Simulation summary

| Crystal | Symmetry | System | Theory | Remark | Initial-state Ga 2p core-level binding-energy shift relative to the perfect crystal, averaged over 2 atoms 3.1 Å from the defect center [eV] | Initial-state Ga 2p core-level binding-energy shift relative to the perfect crystal (single atom 3.4 Å from the defect center, lower value of the 2 inequivalent sites at that distance) [eV] | Average initial-state Ga 2p core-level shift (CLS, binding-energy scale) from pristine bulk for 2 atoms in the shell 3.4 Å from the defect center, higher in value of the shell's 2 environments [eV] |
|---|---|---|---|---|---|---|---|
| β-Ga2O3 | C2/m | vanadium (V, which isn't a vacancy) on Ga's site, charge +2, on the Ga site with 4 O at 1.84 to 1.87 Å | r2SCAN meta-GGA | such values missed their lab check, which had only other elements | 1.00 | 0.70 | 0.86 |